HSE06 run on monoclinic ZnMgCdS3 in No. 9 (remark: doubtful: it includes the strain energy of another functional's geometry) finished: ΔH_mix relative to CdZn2S3 (Cc) and CdMg2S3 (Cc) = 2.386 meV atom⁻¹